Calculated properties

Formula & Symmetry & Case & Functional & Remark & Result \\
\hline
SiC & P6₃mc & S dopant on the C sublattice at the Si core of the 90° Shockley partial on the basal plane, 4H polytype, Burgers vector 1/3⟨1-100⟩, line along ⟨11-20⟩, glide plane (0001), core structure: glide set, with the single-period reconstruction, one defect per 12.3 Å of line & DFT-r2SCAN & this method missed its lab check in Si & binding energy to the dislocation (positive if they attract, charge +2) 1.31 eV; binding energy to the dislocation (positive if they attract, charge 0) 2.82 eV \\
AlAs & F4̄3m & Al-site Mn in the core of the 90° Al-core Shockley partial, Burgers vector 1/6⟨112⟩, line along ⟨110⟩, glide plane (111), core structure: glide set, with the double-period reconstruction, one defect per 16.1 Å of line & HSE06 on r2SCAN geometries & the same calculation in r2SCAN missed its lab check in Si & binding energy to the dislocation (positive if they attract, charge 0) 1.07 eV \\
Si & Fd-3m & Ru on Si's site at the 30° Shockley partial, Burgers vector 1/6⟨112⟩, line along ⟨110⟩, glide plane (111), core structure: glide set, with its core atoms paired along the line, one defect per 15.4 Å of line & HSE06 on r2SCAN geometries & the same calculation in r2SCAN missed its lab check & binding energy to the dislocation (positive if they attract, charge 0) 0.19 eV \\
GaAs & F-43m & P on As's site at the Ga core of the 30° Shockley partial, Burgers vector 1/6⟨112⟩, line along ⟨110⟩, glide plane (111), core structure: glide set, with its core atoms paired along the line, one defect per 16.0 Å of line & DFT-r2SCAN & this method missed its lab check in Si & binding energy to the dislocation (positive if they attract, charge 0) 0.07 eV \\